Crystal, Symmetry, Theory, Remark, Heat of formation [eV atom⁻¹]
BaMgAg, P4/nmm, PBEsol, -, -0.20
ordered Na0.5K0.5TaS2, "P-3m1, #164", HSE06, doubtful: it includes the strain energy of another functional's geometry, -1.28
ordered MgSb0.25As1.75, "P1, #1", PBEsol, -, -0.21
YLu3Zn2In2 intermetallic, "I4mm, #107", r2SCAN, -, -0.47
Sc4Zr2Bi2ON, I4/mmm, r2SCAN, -, -1.18
HfPt2Si2, I4/mmm, TM, -, -0.79
TaSiSb, "P4/nmm, #129", HSE06, doubtful: it includes the strain energy of another functional's geometry, -0.40
ordered Sr0.5Ca0.5NbB4, "Immm, #71", PBEsol, -, -0.51
Sr2Pb intermetallic, "Fm-3m, #225", PET-OMat-S (machine-learned potential), -, -0.51
CuCNSe, "P6_3mc, #186", MACE-MPA-0 (machine-learned potential), -, 0.17
Ca2Rh3Zn intermetallic, "R-3m, #166", r2SCAN, -, -0.50
lead mercury telluride (PbHg3Te4), "P-43m, #215", PET-MAD-S 1.6+D3(BJ) (machine-learned potential), -, -0.18
ordered Ta0.5Nb0.5Pt, "C2/m, #12", mBEEF, doubtful: it includes the strain energy of another functional's geometry, -0.73
Ba2Ga3Si, P6/mmm, r2SCAN, -, -0.59
tin lead germanide (SnPbGe4), "Imm2, #44", PET-OMAD-S (machine-learned potential), -, 0.12
lanthanum nickel copper silicide (LaNiCuSi2), "I-4m2, #119", r2SCAN, -, -0.69
ordered Hg0.5Cd0.5Se0.25Te0.75, "Fmm2, #42", PBEsol+D3(BJ), doubtful: it includes the strain energy of another functional's geometry, -0.19
potassium indium oxide (KInO2), "P6_3/mmc, #194", MACE-MPA-0 (machine-learned potential), -, -1.71
In4Al2P3Sb3, P3m1, r2SCAN+D3(BJ), -, -0.27
monoclinic CaGe2O5, -, TM, doubtful: it includes the strain energy of another functional's geometry, -2.22
Na2Cu2ZrTe4, C2/m, HSE06, -, -0.81
ordered Cs0.2K0.8Cl, "Immm, #71", PET-OMat-S (machine-learned potential), -, -2.09
Ta3Mo5 intermetallic, "Amm2, #38", AM05, -, -0.12
Al3Cd3Sb3S2O, "Cm, #8", PBEsol+D3(BJ), doubtful: it includes the strain energy of another functional's geometry, -0.46